Calculated properties

Experimentally, MnS (Fm-3m) has a bulk modulus of 81 GPa (298 K, isothermal). r2SCAN meta-GGA gives beta-MnS in F-43m an incompressibility of 60 GPa.